Calculated properties

Compound  Space group  Case  Functional  Electron affinity [eV]
trigonal GaPdLiF6  P-31c  (0001)-oriented surface, outermost layer a half layer of Pd, subsurface 3 F, from the bulk band edges  DFT-HSE06  5.41
Sr3Cu2O5  Immm  (112) surface, ending in O over Cu, from the bulk band edges  DFT-HSE06  3.03
tetragonal In3Cu3SiSe8  P-4  (100)-oriented surface, outermost layer a half layer of CuIn2, subsurface 2 Se, from the bulk band edges  DFT-HSE06  4.41
monoclinic Hf2BaO5  C2/m  (001)-oriented surface, outermost layer a half layer of Ba, subsurface O, from the bulk band edges  DFT-HSE06  -0.26
monoclinic Mg2Ba2P3  C2/m  (001)-oriented surface, outermost layer P, subsurface Mg and Ba, from the bulk band edges  r2SCAN+rVV10  3.97
BaMg2Se3  Immm  (001) surface, ending in BaSe over Mg, from the bulk band edges  DFT-HSE06  2.25
triclinic C3H12NNaO8P2  P-1  (010)-oriented surface, outermost layer O, subsurface H, from the bulk band edges  DFT-HSE06  1.18
monoclinic Ir2BaSi9  C2/c  (001)-oriented surface, outermost layer Si, subsurface 2 Si, from the bulk band edges  DFT-HSE06  3.90
tetragonal PdCaF4  I4/mcm  (112)-oriented surface, outermost layer F, subsurface 2 F, from the bulk band edges  DFT-r2SCAN  5.72
orthorhombic AlInCaS4  Cmcm  (001)-oriented surface, outermost layer a half layer of Ca, subsurface S, from the bulk band edges  DFT-HSE06  2.81
cubic plumbous fluoride  Fm-3m  (110)-oriented surface, outermost layer PbF2, subsurface PbF2, from the bulk band edges  DFT-r2SCAN  1.58
rhombohedral ordered Sn0.5Ge0.5Te  R-3m  (0001)-oriented surface, outermost layer a half layer of Sn, subsurface Te, from the bulk band edges  r2SCAN+rVV10  3.81
monoclinic Sn2AgYSe4  P2/m  (001)-oriented surface, outermost layer a half layer of Sn, subsurface 2 Se, from the bulk band edges  r2SCAN+rVV10  3.23
orthorhombic Ce2NCl3  Ibam  (110)-oriented surface, outermost layer a half layer of Cl, subsurface Cl, from the bulk band edges  r2SCAN+U  2.82
triclinic barium tetrapolyphosphate  P-1  (10-1)-oriented surface, outermost layer Ba, subsurface Ba and O, from the bulk band edges  DFT-HSE06  -0.70
beta-MoSi2  P6222  (10-11) surface, ending in half a plane of Si over Si, from the bulk band edges  DFT-r2SCAN  4.22